{"formula": "oxidation of the Si-Si bond in the silicon cluster model Si(OH)3-SiH2OH by H2O2 in aqueous solution", "case": "3 additional explicit water molecules, 1 M etchant, stepwise oxidation", "xc": "ωB97M-V/SMD//B3LYP-D4", "remark": "this method missed its lab check", "gas-phase electronic energy component of the Gibbs free energy of activation at 25 °C [kJ mol⁻¹]": -12.6, "solvation contribution to the Gibbs free energy of activation (implicit solvent, 25 °C) [kJ mol⁻¹]": 43.3, "ZPE contribution to ΔG‡ at 25 °C [kJ mol⁻¹]": 9.4, "thermal enthalpy contribution to the Gibbs free energy of activation at 25 °C [kJ mol⁻¹]": -3.0, "entropic contribution (−TΔS‡) to the Gibbs free energy of activation at 25 °C [kJ mol⁻¹]": 59.4}
{"formula": "Si-H scission by HF (aq., Si(SiH3)3-H cluster for Si)", "case": "no further explicit waters, etchant at 1 mol/L, direct path with no adduct", "xc": "ωB97M-V/SMD//B3LYP-D4", "remark": "this method missed its lab check", "gas-phase electronic energy component of the Gibbs free energy of activation at 25 °C [kJ mol⁻¹]": 151.2, "solvation contribution to the Gibbs free energy of activation (implicit solvent, 25 °C) [kJ mol⁻¹]": -4.2, "ZPE contribution to ΔG‡ at 25 °C [kJ mol⁻¹]": -1.0, "thermal enthalpy contribution to the Gibbs free energy of activation at 25 °C [kJ mol⁻¹]": -1.5, "entropic contribution (−TΔS‡) to the Gibbs free energy of activation at 25 °C [kJ mol⁻¹]": 31.3}
{"formula": "Zr–N bond scission by H3PO4(aq) in the Zr(OH)3-NHZr(OH)3 cluster model of an oxidized Zr nitride surface", "case": "3 additional explicit water molecules, 1 M etchant, pathway in which the metal first binds the incoming group", "xc": "ωB97M-V/SMD//B3LYP-D4", "remark": "this method missed its lab check; the metal has fewer neighbors than in many solids, so may react far more easily than its film; the metal may hold too few waters; ωB97M-V's barriers on metals are below measured ones; forms with a further bridge, which can be much lower, were left out", "gas-phase electronic energy component of the Gibbs free energy of activation at 25 °C [kJ mol⁻¹]": 53.1, "solvation contribution to the Gibbs free energy of activation (implicit solvent, 25 °C) [kJ mol⁻¹]": 8.7, "ZPE contribution to ΔG‡ at 25 °C [kJ mol⁻¹]": 0.1, "thermal enthalpy contribution to the Gibbs free energy of activation at 25 °C [kJ mol⁻¹]": -0.9, "entropic contribution (−TΔS‡) to the Gibbs free energy of activation at 25 °C [kJ mol⁻¹]": 1.9}
{"formula": "Si-O bond breaking by H3PO4(aq) plus H3O⁺(aq) in SiO2 modeled as a Si(OSiH3)(OH)F-OSiH3 cluster", "case": "associative mechanism, 3 additional explicit waters, preformed etchant complex at 1 mol/L", "xc": "ωB97M-V/SMD//B3LYP-D4", "remark": "this method missed its lab check", "gas-phase electronic energy component of the Gibbs free energy of activation at 25 °C [kJ mol⁻¹]": -9.4, "solvation contribution to the Gibbs free energy of activation (implicit solvent, 25 °C) [kJ mol⁻¹]": -7.5, "ZPE contribution to ΔG‡ at 25 °C [kJ mol⁻¹]": 17.9, "thermal enthalpy contribution to the Gibbs free energy of activation at 25 °C [kJ mol⁻¹]": -7.3, "entropic contribution (−TΔS‡) to the Gibbs free energy of activation at 25 °C [kJ mol⁻¹]": 75.4}
{"formula": "the aqueous cleavage of the Si-O bond of Si(OSiH3)F2-OSiH3 (a cluster model of SiO2) by acid hydrolysis with H3O⁺", "case": "4 further explicit waters, etchant at 1 mol/L, associative path", "xc": "ωB97M-V/SMD//B3LYP-D4", "remark": "this method missed its lab check; probably too high, as the hydronium must stay beside the bond", "gas-phase electronic energy component of the Gibbs free energy of activation at 25 °C [kJ mol⁻¹]": 88.6, "solvation contribution to the Gibbs free energy of activation (implicit solvent, 25 °C) [kJ mol⁻¹]": -80.3, "ZPE contribution to ΔG‡ at 25 °C [kJ mol⁻¹]": -2.7, "thermal enthalpy contribution to the Gibbs free energy of activation at 25 °C [kJ mol⁻¹]": -3.5, "entropic contribution (−TΔS‡) to the Gibbs free energy of activation at 25 °C [kJ mol⁻¹]": 63.1}
{"formula": "cleavage of the Al–N bond by H3PO4 in water for the Al(NH2)2(NH3)-NHAl(NH2)2(NH3) cluster model of AlN", "case": "3 additional explicit water molecules, 1 M etchant, pathway in which the metal first binds the incoming group", "xc": "ωB97M-V/SMD//B3LYP-D4", "remark": "this method missed its lab check; the metal has fewer neighbors than in many solids, so may react far more easily than its film; the metal may hold too few waters; ωB97M-V's barriers on metals are below measured ones; forms with a further bridge, which can be much lower, were left out", "gas-phase electronic energy component of the Gibbs free energy of activation at 25 °C [kJ mol⁻¹]": -75.7, "solvation contribution to the Gibbs free energy of activation (implicit solvent, 25 °C) [kJ mol⁻¹]": 140.4, "ZPE contribution to ΔG‡ at 25 °C [kJ mol⁻¹]": -5.9, "thermal enthalpy contribution to the Gibbs free energy of activation at 25 °C [kJ mol⁻¹]": -0.1, "entropic contribution (−TΔS‡) to the Gibbs free energy of activation at 25 °C [kJ mol⁻¹]": 0.2}
{"formula": "aqueous oxidation of the Si-H bond of SiH(SiH3)2-H (a cluster model of silicon) by H2O2 with HF", "case": "3 more explicit waters, c(etchant) = 1 mol/L, etchant preassembled, oxidation in one step", "xc": "ωB97M-V/SMD//B3LYP-D4", "remark": "this method missed its lab check", "gas-phase electronic energy component of the Gibbs free energy of activation at 25 °C [kJ mol⁻¹]": 95.8, "solvation contribution to the Gibbs free energy of activation (implicit solvent, 25 °C) [kJ mol⁻¹]": 2.9, "ZPE contribution to ΔG‡ at 25 °C [kJ mol⁻¹]": -2.3, "thermal enthalpy contribution to the Gibbs free energy of activation at 25 °C [kJ mol⁻¹]": 0.9, "entropic contribution (−TΔS‡) to the Gibbs free energy of activation at 25 °C [kJ mol⁻¹]": 48.4}
{"formula": "Si-O bond breaking in Si(C2H5)(CH3)2-OSiH3 by acid hydrolysis with aqueous H3O⁺, as a cluster model of a silylated oxide or low-k film", "case": "with 3 extra water molecules treated explicitly, 1 mol L⁻¹ etchant, direct pathway involving no adduct", "xc": "ωB97M-V/SMD//B3LYP-D4", "remark": "this method missed its lab check; probably too high, as the hydronium must stay beside the bond", "gas-phase electronic energy component of the Gibbs free energy of activation at 25 °C [kJ mol⁻¹]": 15.2, "solvation contribution to the Gibbs free energy of activation (implicit solvent, 25 °C) [kJ mol⁻¹]": 20.5, "ZPE contribution to ΔG‡ at 25 °C [kJ mol⁻¹]": 8.8, "thermal enthalpy contribution to the Gibbs free energy of activation at 25 °C [kJ mol⁻¹]": -0.1, "entropic contribution (−TΔS‡) to the Gibbs free energy of activation at 25 °C [kJ mol⁻¹]": 53.2}
{"formula": "the aqueous cleavage of the Si-O bond of Si(OSiH3)(OH)2-OSiH3 (a cluster model of SiO2) by water", "case": "2 further explicit waters, in pure water, associative path", "xc": "ωB97M-V/SMD//B3LYP-D4", "remark": "this method missed its lab check", "gas-phase electronic energy component of the Gibbs free energy of activation at 25 °C [kJ mol⁻¹]": 22.8, "solvation contribution to the Gibbs free energy of activation (implicit solvent, 25 °C) [kJ mol⁻¹]": -5.0, "ZPE contribution to ΔG‡ at 25 °C [kJ mol⁻¹]": 16.3, "thermal enthalpy contribution to the Gibbs free energy of activation at 25 °C [kJ mol⁻¹]": -9.5, "entropic contribution (−TΔS‡) to the Gibbs free energy of activation at 25 °C [kJ mol⁻¹]": 65.9}
{"formula": "aqueous Si-N bond cleavage of SiF2-NH in the SiF2NH(SiH2NH)3 ring (silicon nitride cluster model) by HF with H3O⁺", "case": "associative mechanism, 3 additional explicit waters, preformed etchant complex at 1 mol/L", "xc": "ωB97M-V/SMD//B3LYP-D4", "remark": "this method missed its lab check; another path, with a much lower barrier, may be taken instead; ωB97M-V's Si-N barriers are far below those from measured etch rates", "gas-phase electronic energy component of the Gibbs free energy of activation at 25 °C [kJ mol⁻¹]": -74.5, "solvation contribution to the Gibbs free energy of activation (implicit solvent, 25 °C) [kJ mol⁻¹]": 32.0, "ZPE contribution to ΔG‡ at 25 °C [kJ mol⁻¹]": 16.8, "thermal enthalpy contribution to the Gibbs free energy of activation at 25 °C [kJ mol⁻¹]": -1.4, "entropic contribution (−TΔS‡) to the Gibbs free energy of activation at 25 °C [kJ mol⁻¹]": 60.1}
{"formula": "Ga–O bond cleavage in GaCl2(H2O)-OGa(OH)2(H2O) (a cluster model of Ga2O3) by F⁻ in aqueous solution", "case": "3 additional explicit water molecules, 1 M etchant, pathway in which the metal first binds the incoming group", "xc": "ωB97M-V/SMD//B3LYP-D4", "remark": "this method missed its lab check; the metal has fewer neighbors than in many solids, so may react far more easily than its film; the metal may hold too few waters; ωB97M-V's barriers on metals are below measured ones; forms with a further bridge, which can be much lower, were left out", "gas-phase electronic energy component of the Gibbs free energy of activation at 25 °C [kJ mol⁻¹]": 13.5, "solvation contribution to the Gibbs free energy of activation (implicit solvent, 25 °C) [kJ mol⁻¹]": 6.8, "ZPE contribution to ΔG‡ at 25 °C [kJ mol⁻¹]": 0.9, "thermal enthalpy contribution to the Gibbs free energy of activation at 25 °C [kJ mol⁻¹]": -3.1, "entropic contribution (−TΔS‡) to the Gibbs free energy of activation at 25 °C [kJ mol⁻¹]": 7.2}
{"formula": "the aqueous cleavage of the Ti-O bond of Ti(OH)3-OTi(OH)3 (a cluster model of TiO2) by OH⁻", "case": "6 further explicit waters, etchant at 1 mol/L, hydrolysis", "xc": "ωB97M-V/SMD//B3LYP-D4", "remark": "this method missed its lab check; the metal has fewer neighbors than in many solids, so may react far more easily than its film; the metal may hold too few waters; ωB97M-V's barriers on metals are below measured ones; forms with a further bridge, which can be much lower, were left out", "gas-phase electronic energy component of the Gibbs free energy of activation at 25 °C [kJ mol⁻¹]": 39.1, "solvation contribution to the Gibbs free energy of activation (implicit solvent, 25 °C) [kJ mol⁻¹]": -3.6, "ZPE contribution to ΔG‡ at 25 °C [kJ mol⁻¹]": -2.9, "thermal enthalpy contribution to the Gibbs free energy of activation at 25 °C [kJ mol⁻¹]": -2.3, "entropic contribution (−TΔS‡) to the Gibbs free energy of activation at 25 °C [kJ mol⁻¹]": 6.3}
{"formula": "aqueous-phase oxidation of In(OH)2(H2O)-PH2 (a model cluster for InP) with H2O2 at the In-P bond", "case": "1 extra explicit H2O, etchant concentration 1 mol/L, multi-step oxidative route", "xc": "ωB97M-V/SMD//B3LYP-D4", "remark": "this method missed its lab check; probably too high, as this functional overestimates saddles with a long O-O bond; the metal has fewer neighbors than in many solids, so may react far more easily than its film; the metal may hold too few waters; ωB97M-V's barriers on metals are below measured ones", "gas-phase electronic energy component of the Gibbs free energy of activation at 25 °C [kJ mol⁻¹]": 201.1, "solvation contribution to the Gibbs free energy of activation (implicit solvent, 25 °C) [kJ mol⁻¹]": -50.7, "ZPE contribution to ΔG‡ at 25 °C [kJ mol⁻¹]": -15.9, "thermal enthalpy contribution to the Gibbs free energy of activation at 25 °C [kJ mol⁻¹]": 9.1, "entropic contribution (−TΔS‡) to the Gibbs free energy of activation at 25 °C [kJ mol⁻¹]": -21.4}
{"formula": "cleavage of the Ge–Si bond by HF in water for the Ge(SiH3)(OH)2-SiH3 cluster model of SiGe", "case": "no further explicit waters, etchant at 1 mol/L, direct path with no adduct", "xc": "ωB97M-V/SMD//B3LYP-D4", "remark": "this method missed its lab check; ωB97M-V's barriers for Ge and SiGe are far above those from measured etch rates", "gas-phase electronic energy component of the Gibbs free energy of activation at 25 °C [kJ mol⁻¹]": 180.5, "solvation contribution to the Gibbs free energy of activation (implicit solvent, 25 °C) [kJ mol⁻¹]": 6.1, "ZPE contribution to ΔG‡ at 25 °C [kJ mol⁻¹]": -12.4, "thermal enthalpy contribution to the Gibbs free energy of activation at 25 °C [kJ mol⁻¹]": -1.4, "entropic contribution (−TΔS‡) to the Gibbs free energy of activation at 25 °C [kJ mol⁻¹]": 4.5}
{"formula": "wet-etch cleavage of the Ge–O bond of Ge(GeH3)3–OGeH3 (Ge native-oxide cluster model) by HF(aq)", "case": "plus 3 explicit H2O, etchant conc. 1 M, proceeding associatively", "xc": "ωB97M-V/SMD//B3LYP-D4", "remark": "this method missed its lab check; rough, as its top isn't a saddle", "gas-phase electronic energy component of the Gibbs free energy of activation at 25 °C [kJ mol⁻¹]": 202.2, "solvation contribution to the Gibbs free energy of activation (implicit solvent, 25 °C) [kJ mol⁻¹]": -187.1, "ZPE contribution to ΔG‡ at 25 °C [kJ mol⁻¹]": 3.6, "thermal enthalpy contribution to the Gibbs free energy of activation at 25 °C [kJ mol⁻¹]": 4.2, "entropic contribution (−TΔS‡) to the Gibbs free energy of activation at 25 °C [kJ mol⁻¹]": 44.0}
{"formula": "the aqueous cleavage of the Si-N bond of SiCl(OH)2-NHSiH3 (a cluster model of nitride with leftover Cl) by two HF", "case": "3 further explicit waters, etchant at 1 mol/L, its parts already together, associative path", "xc": "ωB97M-V/SMD//B3LYP-D4", "remark": "this method missed its lab check; ωB97M-V's Si-N barriers are far below those from measured etch rates", "gas-phase electronic energy component of the Gibbs free energy of activation at 25 °C [kJ mol⁻¹]": 13.4, "solvation contribution to the Gibbs free energy of activation (implicit solvent, 25 °C) [kJ mol⁻¹]": -35.9, "ZPE contribution to ΔG‡ at 25 °C [kJ mol⁻¹]": 11.3, "thermal enthalpy contribution to the Gibbs free energy of activation at 25 °C [kJ mol⁻¹]": -3.4, "entropic contribution (−TΔS‡) to the Gibbs free energy of activation at 25 °C [kJ mol⁻¹]": 62.7}
{"formula": "aqueous cleavage of the Ge-Ge bond of GeH2-Ge on an edge of a ten-atom cage cut from germanium and capped with H, as on a (100) face (a cluster model of germanium) by HF", "case": "with 3 extra water molecules treated explicitly, 1 mol L⁻¹ etchant, direct pathway involving no adduct", "xc": "ωB97M-V/SMD//B3LYP-D4", "remark": "this method missed its lab check; ωB97M-V's barriers for Ge and SiGe are far above those from measured etch rates", "gas-phase electronic energy component of the Gibbs free energy of activation at 25 °C [kJ mol⁻¹]": 129.4, "solvation contribution to the Gibbs free energy of activation (implicit solvent, 25 °C) [kJ mol⁻¹]": -9.5, "ZPE contribution to ΔG‡ at 25 °C [kJ mol⁻¹]": -7.5, "thermal enthalpy contribution to the Gibbs free energy of activation at 25 °C [kJ mol⁻¹]": 2.6, "entropic contribution (−TΔS‡) to the Gibbs free energy of activation at 25 °C [kJ mol⁻¹]": 48.4}
{"formula": "the aqueous cleavage of the Si-Si bond of Si(SiH3)2F-SiH3 (a cluster model of silicon) by acid hydrolysis with H3O⁺", "case": "3 further explicit waters, etchant at 1 mol/L, associative path", "xc": "ωB97M-V/SMD//B3LYP-D4", "remark": "this method missed its lab check; probably too high, as the hydronium must stay beside the bond", "gas-phase electronic energy component of the Gibbs free energy of activation at 25 °C [kJ mol⁻¹]": 270.7, "solvation contribution to the Gibbs free energy of activation (implicit solvent, 25 °C) [kJ mol⁻¹]": -177.0, "ZPE contribution to ΔG‡ at 25 °C [kJ mol⁻¹]": 10.6, "thermal enthalpy contribution to the Gibbs free energy of activation at 25 °C [kJ mol⁻¹]": -7.0, "entropic contribution (−TΔS‡) to the Gibbs free energy of activation at 25 °C [kJ mol⁻¹]": 69.1}
{"formula": "the aqueous cleavage of the Si-N bond of Si(NH2)F2-N(SiH3)2 (a cluster model of silicon nitride) by HF2⁻ with NH4⁺", "case": "3 further explicit waters, etchant at 1 mol/L, its parts already together, associative path", "xc": "ωB97M-V/SMD//B3LYP-D4", "remark": "this method missed its lab check; probably overstates the barrier, as another protonated group would leave first; ωB97M-V's Si-N barriers are far below those from measured etch rates", "gas-phase electronic energy component of the Gibbs free energy of activation at 25 °C [kJ mol⁻¹]": 7.9, "solvation contribution to the Gibbs free energy of activation (implicit solvent, 25 °C) [kJ mol⁻¹]": 53.5, "ZPE contribution to ΔG‡ at 25 °C [kJ mol⁻¹]": -12.3, "thermal enthalpy contribution to the Gibbs free energy of activation at 25 °C [kJ mol⁻¹]": 2.6, "entropic contribution (−TΔS‡) to the Gibbs free energy of activation at 25 °C [kJ mol⁻¹]": -9.9}
{"formula": "Si–Si oxidation by HO2⁻(aq) in silicon modeled as the SiH(SiH3)2-SiH3 cluster", "case": "stepwise oxidation, etchant concentration 1 mol/L, no extra explicit H2O", "xc": "ωB97M-V/SMD//B3LYP-D4", "remark": "this method missed its lab check; with so few waters the barrier may be far off", "gas-phase electronic energy component of the Gibbs free energy of activation at 25 °C [kJ mol⁻¹]": 28.0, "solvation contribution to the Gibbs free energy of activation (implicit solvent, 25 °C) [kJ mol⁻¹]": 2.5, "ZPE contribution to ΔG‡ at 25 °C [kJ mol⁻¹]": -3.6, "thermal enthalpy contribution to the Gibbs free energy of activation at 25 °C [kJ mol⁻¹]": -1.1, "entropic contribution (−TΔS‡) to the Gibbs free energy of activation at 25 °C [kJ mol⁻¹]": 1.8}
{"formula": "Si–Si oxidation by HO2⁻(aq) in silicon modeled as the SiH2(OH)-SiF3 cluster", "case": "3 additional explicit water molecules, 1 M etchant, stepwise oxidation", "xc": "ωB97M-V/SMD//B3LYP-D4", "remark": "this method missed its lab check; counts from a minimum that may not be reached", "gas-phase electronic energy component of the Gibbs free energy of activation at 25 °C [kJ mol⁻¹]": 111.6, "solvation contribution to the Gibbs free energy of activation (implicit solvent, 25 °C) [kJ mol⁻¹]": -34.5, "ZPE contribution to ΔG‡ at 25 °C [kJ mol⁻¹]": -14.0, "thermal enthalpy contribution to the Gibbs free energy of activation at 25 °C [kJ mol⁻¹]": -3.3}
{"formula": "the aqueous cleavage of the Si-O bond of SiF-O at a corner of the prism Si6O9, on the edge between its two triangles, whose other corners bear H (a cluster model of SiO2) by water (helped by H3PO4)", "case": "3 further explicit waters, etchant at 1 mol/L, associative path", "xc": "ωB97M-V/SMD//B3LYP-D4", "remark": "this method missed its lab check", "gas-phase electronic energy component of the Gibbs free energy of activation at 25 °C [kJ mol⁻¹]": -34.9, "solvation contribution to the Gibbs free energy of activation (implicit solvent, 25 °C) [kJ mol⁻¹]": 54.0, "ZPE contribution to ΔG‡ at 25 °C [kJ mol⁻¹]": -6.9, "thermal enthalpy contribution to the Gibbs free energy of activation at 25 °C [kJ mol⁻¹]": -0.8, "entropic contribution (−TΔS‡) to the Gibbs free energy of activation at 25 °C [kJ mol⁻¹]": 60.2}
{"formula": "reaction of ZrF3-NHZr(OH)3 (a model cluster for the oxidized zirconium nitride surface) with H2O2 in water that breaks the Zr–N bond without O–O cleavage", "case": "3 additional explicit water molecules, 1 M etchant, pathway in which the metal first binds the incoming group", "xc": "ωB97M-V/SMD//B3LYP-D4", "remark": "this method missed its lab check; the metal has fewer neighbors than in many solids, so may react far more easily than its film; the metal may hold too few waters; ωB97M-V's barriers on metals are below measured ones; forms with a further bridge, which can be much lower, were left out", "gas-phase electronic energy component of the Gibbs free energy of activation at 25 °C [kJ mol⁻¹]": 94.8, "solvation contribution to the Gibbs free energy of activation (implicit solvent, 25 °C) [kJ mol⁻¹]": -25.2, "ZPE contribution to ΔG‡ at 25 °C [kJ mol⁻¹]": -4.5, "thermal enthalpy contribution to the Gibbs free energy of activation at 25 °C [kJ mol⁻¹]": -2.9, "entropic contribution (−TΔS‡) to the Gibbs free energy of activation at 25 °C [kJ mol⁻¹]": 6.0}
{"formula": "aqueous cleavage of the In-O bond of In(OH)2(H2O)-OSn(OH)3 (a cluster model of an oxide of In, Ga, Zn or Sn, such as IGZO or ITO) by F⁻", "case": "3 additional explicit water molecules, 1 M etchant, pathway in which the metal first binds the incoming group", "xc": "ωB97M-V/SMD//B3LYP-D4", "remark": "this method missed its lab check; the metal has fewer neighbors than in many solids, so may react far more easily than its film; the metal may hold too few waters; ωB97M-V's barriers on metals are below measured ones; forms with a further bridge, which can be much lower, were left out", "gas-phase electronic energy component of the Gibbs free energy of activation at 25 °C [kJ mol⁻¹]": -11.2, "solvation contribution to the Gibbs free energy of activation (implicit solvent, 25 °C) [kJ mol⁻¹]": 49.0, "ZPE contribution to ΔG‡ at 25 °C [kJ mol⁻¹]": -0.3, "thermal enthalpy contribution to the Gibbs free energy of activation at 25 °C [kJ mol⁻¹]": -4.0, "entropic contribution (−TΔS‡) to the Gibbs free energy of activation at 25 °C [kJ mol⁻¹]": 8.3}
{"formula": "the aqueous cleavage of the Si-O bond of Si(SiH3)3-OH (a cluster model of silicon) by water (helped by H3PO4)", "case": "3 further explicit waters, etchant at 1 mol/L, direct path with no adduct", "xc": "ωB97M-V/SMD//B3LYP-D4", "remark": "this method missed its lab check", "gas-phase electronic energy component of the Gibbs free energy of activation at 25 °C [kJ mol⁻¹]": 20.6, "solvation contribution to the Gibbs free energy of activation (implicit solvent, 25 °C) [kJ mol⁻¹]": -10.5, "ZPE contribution to ΔG‡ at 25 °C [kJ mol⁻¹]": 4.3, "thermal enthalpy contribution to the Gibbs free energy of activation at 25 °C [kJ mol⁻¹]": -2.3, "entropic contribution (−TΔS‡) to the Gibbs free energy of activation at 25 °C [kJ mol⁻¹]": 61.1}
{"formula": "the aqueous cleavage of the Ti-N bond of Ti(OH)3-NHTi(OH)3 (a cluster model of the oxidised surface of a nitride of Ti) by water (helped by NH3)", "case": "3 further explicit waters, etchant at 1 mol/L, hydrolysis", "xc": "ωB97M-V/SMD//B3LYP-D4", "remark": "this method missed its lab check; the metal has fewer neighbors than in many solids, so may react far more easily than its film; the metal may hold too few waters; ωB97M-V's barriers on metals are below measured ones; forms with a further bridge, which can be much lower, were left out", "gas-phase electronic energy component of the Gibbs free energy of activation at 25 °C [kJ mol⁻¹]": 22.0, "solvation contribution to the Gibbs free energy of activation (implicit solvent, 25 °C) [kJ mol⁻¹]": 11.9, "ZPE contribution to ΔG‡ at 25 °C [kJ mol⁻¹]": -14.5, "thermal enthalpy contribution to the Gibbs free energy of activation at 25 °C [kJ mol⁻¹]": 2.5, "entropic contribution (−TΔS‡) to the Gibbs free energy of activation at 25 °C [kJ mol⁻¹]": -5.7}
{"formula": "Si–Si bond scission by HF2⁻ in water for the silicon model cluster SiF3–SiH2SiH3", "case": "plus 3 explicit H2O, etchant conc. 1 M, proceeding associatively", "xc": "ωB97M-V/SMD//B3LYP-D4", "remark": "this method missed its lab check", "gas-phase electronic energy component of the Gibbs free energy of activation at 25 °C [kJ mol⁻¹]": 94.8, "solvation contribution to the Gibbs free energy of activation (implicit solvent, 25 °C) [kJ mol⁻¹]": -48.3, "ZPE contribution to ΔG‡ at 25 °C [kJ mol⁻¹]": 0.4, "thermal enthalpy contribution to the Gibbs free energy of activation at 25 °C [kJ mol⁻¹]": -3.7, "entropic contribution (−TΔS‡) to the Gibbs free energy of activation at 25 °C [kJ mol⁻¹]": 8.9}
{"formula": "OH⁻ attack on a SiF3-OSi(OH)3 cluster representing SiO2 with Si–O bond rupture in aqueous medium", "case": "plus 2 explicit H2O, etchant conc. 1 M, proceeding associatively", "xc": "ωB97M-V/SMD//B3LYP-D4", "remark": "this method missed its lab check", "gas-phase electronic energy component of the Gibbs free energy of activation at 25 °C [kJ mol⁻¹]": 102.2, "solvation contribution to the Gibbs free energy of activation (implicit solvent, 25 °C) [kJ mol⁻¹]": -28.0, "ZPE contribution to ΔG‡ at 25 °C [kJ mol⁻¹]": -8.7, "thermal enthalpy contribution to the Gibbs free energy of activation at 25 °C [kJ mol⁻¹]": -6.2, "entropic contribution (−TΔS‡) to the Gibbs free energy of activation at 25 °C [kJ mol⁻¹]": 14.5}
{"formula": "silicon nitride wet-etch step in which H2O cleaves the Si-N bond of the model cluster Si(OH)3-NHSiH3 in aqueous solution", "case": "neat H₂O, associative path, 2 added explicit H₂O", "xc": "ωB97M-V/SMD//B3LYP-D4", "remark": "this method missed its lab check; ωB97M-V's Si-N barriers are far below those from measured etch rates", "gas-phase electronic energy component of the Gibbs free energy of activation at 25 °C [kJ mol⁻¹]": 32.2, "solvation contribution to the Gibbs free energy of activation (implicit solvent, 25 °C) [kJ mol⁻¹]": 6.6, "ZPE contribution to ΔG‡ at 25 °C [kJ mol⁻¹]": 4.4, "thermal enthalpy contribution to the Gibbs free energy of activation at 25 °C [kJ mol⁻¹]": -7.3, "entropic contribution (−TΔS‡) to the Gibbs free energy of activation at 25 °C [kJ mol⁻¹]": 57.5}
{"formula": "the aqueous cleavage of the Si-O bond of Si(OH)3-OSi(OH)2F (a cluster model of SiO2) by HF with H3O⁺", "case": "3 further explicit waters, etchant at 1 mol/L, its parts already together, associative path", "xc": "ωB97M-V/SMD//B3LYP-D4", "remark": "this method missed its lab check; a lower path may exist", "gas-phase electronic energy component of the Gibbs free energy of activation at 25 °C [kJ mol⁻¹]": -82.8, "solvation contribution to the Gibbs free energy of activation (implicit solvent, 25 °C) [kJ mol⁻¹]": 54.6, "ZPE contribution to ΔG‡ at 25 °C [kJ mol⁻¹]": 22.8, "thermal enthalpy contribution to the Gibbs free energy of activation at 25 °C [kJ mol⁻¹]": -6.9, "entropic contribution (−TΔS‡) to the Gibbs free energy of activation at 25 °C [kJ mol⁻¹]": 72.2}
{"formula": "Si–Ge bond cleavage in SiH2(GeH3)-GeH3 (a cluster model of SiGe) by F⁻ in aqueous solution", "case": "plus 4 explicit H2O, etchant conc. 1 M, proceeding associatively", "xc": "ωB97M-V/SMD//B3LYP-D4", "remark": "this method missed its lab check; ωB97M-V's barriers for Ge and SiGe are far above those from measured etch rates", "gas-phase electronic energy component of the Gibbs free energy of activation at 25 °C [kJ mol⁻¹]": -25.7, "solvation contribution to the Gibbs free energy of activation (implicit solvent, 25 °C) [kJ mol⁻¹]": 57.8, "ZPE contribution to ΔG‡ at 25 °C [kJ mol⁻¹]": -5.8, "thermal enthalpy contribution to the Gibbs free energy of activation at 25 °C [kJ mol⁻¹]": 0.1, "entropic contribution (−TΔS‡) to the Gibbs free energy of activation at 25 °C [kJ mol⁻¹]": 51.8}
{"formula": "OH⁻ attack on a Si(OH)F2-OSiH3 cluster representing SiO2 with Si–O bond rupture in aqueous medium", "case": "cluster-continuum, 1 added explicit waters, etchant at 1 M, addition–elimination via an adduct", "xc": "ωB97M-V/SMD//B3LYP-D4", "remark": "this method missed its lab check; with so few waters the barrier may be far off", "gas-phase electronic energy component of the Gibbs free energy of activation at 25 °C [kJ mol⁻¹]": 29.5, "solvation contribution to the Gibbs free energy of activation (implicit solvent, 25 °C) [kJ mol⁻¹]": 36.0, "ZPE contribution to ΔG‡ at 25 °C [kJ mol⁻¹]": -3.4, "thermal enthalpy contribution to the Gibbs free energy of activation at 25 °C [kJ mol⁻¹]": -3.0, "entropic contribution (−TΔS‡) to the Gibbs free energy of activation at 25 °C [kJ mol⁻¹]": 5.6}